[DFT (r2SCAN)] amorphous phase of In-Ga-Zn-O with 3:2:1 cation stoichiometry, In atom (bonded to 5 O; 3.01 Å from the defect) at interstitial H (charge -1; as a hydroxyl; nearest metals Ga at 2.4 Å, In at 2.8 Å, In at 3.0 Å, In at 3.2 Å and Ga at 3.2 Å) (remark: such values missed their lab check, which had only other elements; a learned potential made the glass; it may ionize in a larger cell; metals trap two of the electrons, and in HSE06 such forms are almost never as stable as charge +1; includes a lasting rearrangement of the glass): ¹¹⁵In C_Q = 100 MHz, η (EFG) = 0.17
[DFT (r2SCAN)] amorphous In-Ga oxide (In:Ga = 1:2), In atom (bonded to 5 O; 3.76 Å from the defect) at interstitial H (charge +1; as a hydroxyl; nearest metals Ga at 2.2 Å, Ga at 2.4 Å, Ga at 2.5 Å, In at 2.9 Å and Ga at 3.3 Å) (remark: such values missed their lab check, which had only other elements; a learned potential made the glass): ¹¹⁵In C_Q = 401 MHz, η (EFG) = 0.61
[HSE06 on r2SCAN geometries] amorphous phase of In-Ga-Zn-O with 2:1:3 cation stoichiometry, In atom (bonded to 5 O and 1 H; to 6 O without the defect; 2.23 Å from the defect) at an O vacancy holding one H (charge +1; as H on metal; the missing O was bonded to 1 In, 1 Ga and 2 Zn; nearest metals Zn at 1.8 Å, Zn at 1.9 Å, In at 2.2 Å, Ga at 2.3 Å and Zn at 3.4 Å) (remark: such values missed their lab check, which had only other elements; a learned potential made the glass): ¹¹⁵In C_Q = 352 MHz
[LAK on r2SCAN geometries] amorphous phase of In-Ga-Zn-O with 1:1:2 cation stoichiometry, In atom (bonded to 6 O; 3.64 Å from the defect) at an O vacancy with one H 4.3 Å away (charge -1; as H on metal; the missing O was bonded to 2 In and 2 Zn; the metals nearest to the vacant site are In at 1.7 Å, Zn at 1.9 Å, Zn at 2.0 Å, Zn at 2.6 Å and Zn at 3.3 Å) (remark: such values missed their lab check, which had only other elements; a learned potential made the glass; it may ionize in a larger cell; metals trap two of the electrons, and in HSE06 such forms are almost never as stable as charge +1; includes a lasting rearrangement of the glass): ¹¹⁵In C_Q = 138 MHz
[DFT (r2SCAN)] amorphous phase of In-Ga-Zn-O with 4:1:1 cation stoichiometry, In atom (bonded to 6 O; 3.91 Å from the defect) at an O vacancy holding one H (charge -1; as H on metal; the missing O was bonded to 2 In, 1 Ga and 1 Zn; nearest metals In at 1.7 Å, Ga at 1.8 Å, Zn at 2.3 Å, In at 2.5 Å and Zn at 3.8 Å) (remark: such values missed their lab check, which had only other elements; a learned potential made the glass; metals trap two of the electrons, and in HSE06 such forms are almost never as stable as charge +1): ¹¹⁵In C_Q = -92 MHz, η (EFG) = 0.82
[HSE06 on r2SCAN geometries] indium zinc oxide (amorphous, 1 In per 3 Zn), In atom (neighbours O at 2.05, 2.13, 2.22, 2.23, 2.28 and 2.44 Å; nearest metal In at 3.20 Å; 2.62 Å from the defect) at interstitial H (charge +1; as a hydroxyl; nearest metals Zn at 2.4 Å, In at 2.5 Å, Zn at 2.5 Å, In at 2.6 Å and Zn at 3.0 Å) (remark: such values missed their lab check, which had only other elements; a learned potential made the glass): ¹¹⁵In C_Q = 285 MHz, η (EFG) = 0.69
[LAK on r2SCAN geometries] amorphous phase of In-Ga-Zn-O with 3:1:1 cation stoichiometry, In atom (bonded to 5 O; 2.29 Å from the defect) at an O vacancy holding one H (charge +1; as H on metal; the missing O was bonded to 4 In; nearest metals In at 2.1 Å, In at 2.3 Å, In at 2.3 Å, In at 2.5 Å and In at 3.1 Å) (remark: such values missed their lab check, which had only other elements; a learned potential made the glass): ¹¹⁵In C_Q = -295 MHz
[LAK on r2SCAN geometries] indium zinc oxide (amorphous, 5 In per 1 Zn), In atom (bonded to 5 O and 1 H; to 6 O without the defect; 2.01 Å from the defect) at an O vacancy holding one H (charge +1; as H on metal; the missing O was bonded to 3 In and 1 Zn; nearest metals In at 1.8 Å, In at 2.0 Å, Zn at 2.2 Å, In at 2.4 Å and In at 3.4 Å) (remark: such values missed their lab check, which had only other elements; a learned potential made the glass; includes a lasting rearrangement of the glass): ¹¹⁵In C_Q = 287 MHz
[DFT (r2SCAN)] amorphous phase of In-Ga-Zn-O with 2:1:1 cation stoichiometry, In atom (with a share of the trapped electrons; neighbours O at 2.06, 2.14 and 2.16 Å; nearest metal Ga at 2.66 Å; 1.77 Å from the defect) at an O vacancy with one H 2.3 Å away (charge -1; as H on metal; the missing O was bonded to 1 In, 1 Ga and 1 Zn; the metals nearest to the vacant site are Ga at 1.6 Å, In at 1.8 Å, Zn at 2.6 Å, Zn at 2.9 Å and Ga at 3.4 Å) (remark: such values missed their lab check, which had only other elements; a learned potential made the glass; metals trap two of the electrons, and in HSE06 such forms are almost never as stable as charge +1): ¹¹⁵In C_Q = -188 MHz, η (EFG) = 0.65
[HSE06 on r2SCAN geometries] amorphous phase of In-Ga-Zn-O with 4:2:3 cation stoichiometry, In atom (bonded to 5 O; 3.46 Å from the defect) at an O vacancy (charge 0; the missing O was bonded to 2 In and 1 Zn; nearest metals In at 1.8 Å, Zn at 2.0 Å, In at 2.1 Å, In at 3.5 Å and Ga at 3.5 Å) (remark: such values missed their lab check, which had only other elements; a learned potential made the glass): ¹¹⁵In C_Q = 277 MHz
[HSE06 on r2SCAN geometries] amorphous In-Zn oxide (In:Zn = 1:5), In atom (bonded to 5 O and 1 H; to 6 O without the defect; 2.04 Å from the defect) at an O vacancy holding one H (charge +1; as H on metal; the missing O was bonded to 2 In and 2 Zn; nearest metals Zn at 2.0 Å, In at 2.2 Å, Zn at 2.3 Å, In at 2.4 Å and In at 2.8 Å) (remark: such values missed their lab check, which had only other elements; a learned potential made the glass): ¹¹⁵In C_Q = -135 MHz
[HSE06 on r2SCAN geometries] amorphous phase of In-Ga-Zn-O with 5:1:6 cation stoichiometry, In atom (bonded to 5 O at 2.08 to 2.15 Å), no defects, quench #5 (remark: such values missed their lab check, which had only other elements; a learned potential made the glass): ¹¹⁵In C_Q = 257 MHz
[HSE06 on r2SCAN geometries] amorphous In-Ga oxide (In:Ga = 3:1), In atom (bonded to 5 O at 2.07 to 2.21 Å), defect-free, quenched sample 5 (remark: such values missed their lab check, which had only other elements; a learned potential made the glass; the sign means little, as η is near 1): ¹¹⁵In C_Q = -249 MHz
[DFT (r2SCAN)] amorphous In-Ga oxide (In:Ga = 1:1), In atom (neighbours O at 2.02, 2.08, 2.23 and 2.24 Å; H at 1.79 Å; nearest metal Ga at 2.89 Å; 1.79 Å from the defect) at an O vacancy holding two H (charge +2; as one H on metal and a hydroxyl; the missing O was bonded to 3 In and 1 Ga; nearest metals In at 2.0 Å, In at 2.2 Å, Ga at 2.4 Å, In at 2.8 Å and In at 3.8 Å) (remark: such values missed their lab check, which had only other elements; a learned potential made the glass): ¹¹⁵In C_Q = 227 MHz, η (EFG) = 0.57
[HSE06 on r2SCAN geometries] amorphous In-Zn oxide (In:Zn = 2:1), In atom (bonded to 6 O at 2.17 to 2.42 Å), defect-free, quenched sample 6 (remark: such values missed their lab check, which had only other elements; a learned potential made the glass): ¹¹⁵In C_Q = 230 MHz
[HSE06 on r2SCAN geometries] a-In2O3, In atom (bonded to 5 O; 3.57 Å from the defect) at two interstitial H from a split H2 (charge 0; as one H on metal and a hydroxyl; the metals nearest to either H are In at 1.7 Å, In at 2.7 Å, In at 2.8 Å, In at 2.9 Å and In at 3.2 Å) (remark: such values missed their lab check, which had only other elements; a learned potential made the glass; includes a lasting rearrangement of the glass): ¹¹⁵In C_Q = 208 MHz
[LAK on r2SCAN geometries] amorphous phase of In-Ga-Zn-O with 2:2:1 cation stoichiometry, In atom (bonded to 5 O; to 6 O without the defect; 3.27 Å from the defect) at interstitial H (charge +1; as a hydroxyl; nearest metals In at 2.7 Å, Zn at 2.9 Å, In at 3.0 Å, Zn at 3.0 Å and In at 3.0 Å) (remark: such values missed their lab check, which had only other elements; a learned potential made the glass; includes a lasting rearrangement of the glass): ¹¹⁵In C_Q = 120 MHz
[DFT (r2SCAN)] indium gallium oxide (amorphous, 1 In per 5 Ga), In atom (bonded to 6 O at 2.13 to 2.60 Å), no defects, quench #6 (remark: such values missed their lab check, which had only other elements; a learned potential made the glass): ¹¹⁵In C_Q = -179 MHz, η (EFG) = 0.86
[HSE06 on r2SCAN geometries] indium gallium oxide (amorphous, 2 In per 1 Ga), In atom (bonded to 5 O; 3.82 Å from the defect) at interstitial H (charge +1; as a hydroxyl; nearest metals Ga at 2.4 Å, In at 2.6 Å, Ga at 2.9 Å, In at 2.9 Å and In at 3.1 Å) (remark: such values missed their lab check, which had only other elements; a learned potential made the glass): ¹¹⁵In C_Q = 177 MHz
[DFT (r2SCAN)] indium zinc oxide (amorphous, 1 In per 2 Zn), In atom (bonded to 5 O; 2.56 Å from the defect) at an O vacancy holding one H (charge -1; as H on metal; the missing O was bonded to 1 In and 3 Zn; nearest metals Zn at 1.9 Å, Zn at 2.1 Å, In at 2.3 Å, Zn at 2.4 Å and Zn at 2.8 Å) (remark: such values missed their lab check, which had only other elements; a learned potential made the glass; it may ionize in a larger cell; metals trap two of the electrons, and in HSE06 such forms are almost never as stable as charge +1): ¹¹⁵In C_Q = 78 MHz, η (EFG) = 0.23
[LAK on r2SCAN geometries] amorphous phase of In-Ga-Zn-O with 5:1:3 cation stoichiometry, In atom (with a share of the trapped electrons; neighbours O at 2.20, 2.22, 2.23 and 2.25 Å; nearest metal In at 2.91 Å; 1.82 Å from the defect) at an O vacancy with one H 2.5 Å away (charge -1; as H on metal; the missing O was bonded to 2 In, 1 Ga and 1 Zn; the metals nearest to the vacant site are In at 1.8 Å, In at 1.9 Å, In at 2.7 Å, In at 3.3 Å and Ga at 3.6 Å) (remark: such values missed their lab check, which had only other elements; a learned potential made the glass; it may ionize in a larger cell; metals trap two of the electrons, and in HSE06 such forms are almost never as stable as charge +1): ¹¹⁵In C_Q = 242 MHz, η (EFG) = 0.72
[HSE06 on r2SCAN geometries] amorphous phase of In-Ga-Zn-O with 2:3:1 cation stoichiometry, In atom (bonded to 5 O; 3.94 Å from the defect) at interstitial H (charge +1; as a hydroxyl; nearest metals Ga at 2.6 Å, Ga at 2.6 Å, In at 2.7 Å, Zn at 2.8 Å and Ga at 2.8 Å) (remark: such values missed their lab check, which had only other elements; a learned potential made the glass; includes a lasting rearrangement of the glass): ¹¹⁵In C_Q = -330 MHz
[DFT (r2SCAN)] indium zinc oxide (amorphous, 1 In per 1 Zn), In atom (bonded to 5 O at 2.09 to 2.24 Å), no defects, quench #7 (remark: such values missed their lab check, which had only other elements; a learned potential made the glass): ¹¹⁵In C_Q = 230 MHz, η (EFG) = 0.29
[LAK on r2SCAN geometries] amorphous In-Ga-Zn oxide (In:Ga:Zn = 1:2:1), In atom (bonded to 6 O; 2.78 Å from the defect) at interstitial H (charge -1; as H on metal; nearest metals Ga at 1.6 Å, Zn at 2.1 Å, In at 2.8 Å, Zn at 3.0 Å and Zn at 3.2 Å) (remark: such values missed their lab check, which had only other elements; a learned potential made the glass; usually not the lowest form at this charge; the sign means little, as η is near 1): ¹¹⁵In C_Q = -104 MHz
[DFT (r2SCAN)] amorphous phase of In-Ga-Zn-O with 2:1:2 cation stoichiometry, In atom (bonded to 5 O; 2.98 Å from the defect) at interstitial H (charge -1; as H on metal; nearest metals Zn at 1.6 Å, In at 2.1 Å, In at 2.6 Å, In at 3.0 Å and In at 3.4 Å) (remark: such values missed their lab check, which had only other elements; a learned potential made the glass; usually not the lowest form at this charge): ¹¹⁵In C_Q = 179 MHz, η (EFG) = 0.87
[DFT (r2SCAN)] a-InGaZnO4, In atom (neighbours O at 2.08, 2.10, 2.12, 2.18 and 2.23 Å; nearest metal Ga at 2.98 Å; 2.53 Å from the defect) at an O vacancy (charge +2; the missing O was bonded to 1 In, 1 Ga and 2 Zn; nearest metals Zn at 1.9 Å, Ga at 2.0 Å, Zn at 2.4 Å, In at 2.5 Å and Ga at 3.2 Å) (remark: such values missed their lab check, which had only other elements; a learned potential made the glass): ¹¹⁵In C_Q = 221 MHz, η (EFG) = 0.63
[LAK on r2SCAN geometries] amorphous phase of In-Ga-Zn-O with 1:1:4 cation stoichiometry, In atom (bonded to 5 O; 3.29 Å from the defect) at interstitial H (charge -1; as H on metal; nearest metals Zn at 1.7 Å, In at 2.0 Å, Zn at 2.8 Å, In at 3.3 Å and Zn at 3.4 Å) (remark: such values missed their lab check, which had only other elements; a learned potential made the glass; usually not the lowest form at this charge; the sign means little, as η is near 1): ¹¹⁵In C_Q = -168 MHz